First-principles data

At the r2SCAN+rVV10 level, ZnPbAs2 [R3m, rhombohedral] (lattice fixed to that of ZnSnAs2) shows a N(E) within ~0.2 eV of E_F of 0.096 states/eV per atom. At the HSEsol level, K3O4Br [I4/mmm, tetragonal] shows a calculated bandgap energy of 0.00 eV. At the AM05 level, Cs2KMoI6 [Fm-3m, cubic] shows a largest atomic spin magnetic moment of 2.374 μB. At the HSE06 hybrid DFT level, BaMn2SbAs [I4mm, tetragonal] (remark: not the ground state; doubtful: it relaxed to a cell whose proportions differ from the given one's by over 8%) shows a calculated bandgap energy of 0.00 eV. According to r2SCAN meta-GGA, ordered NaMg0.5Zn0.5As [P-4m2, tetragonal] has an electron effective mass of 0.08 mₑ. At the SevenNet-l3i5 (machine-learned potential) level, Lu2Ni2Ga [Immm, orthorhombic] shows a volume per atom of 17.7 Å³/atom. At the GW (G0W0@r2SCAN) level, SnPtS3Se [Pm, monoclinic] shows a calculated bandgap energy of 1.71 eV. At the OFR2 level, Zr5AlC2 [P-6m2, hexagonal] (remark: doubtful: it includes the strain energy of another functional's geometry) shows an E_form of -0.65 eV/atom. According to DFT (PBEsol), RbNaPtC2 [P3m1, trigonal] has an E_form of 0.05 eV/atom. According to revTPSS, cobalt phosphosulfide [Pmn21, orthorhombic] (uniaxial strain ∥ [100]: +1%) has a calculated lowest direct bandgap of 0.982 eV. According to WC, YPd5Si [P4/mmm, tetragonal] has a volume per atom of 16.1 Å³/atom. At the r2SCAN meta-GGA level, zinc-blende aluminum phosphide [F-43m, cubic] (-1.5% isotropic strain within the (111) plane) shows a long-wavelength refractive index n_∞ averaged over polarisation directions of 2.705 and a n_e − n_o of 0.022. As measured, unstrained AlP (zincblende, F-43m) has a refractive index of 3 (at 500 nm).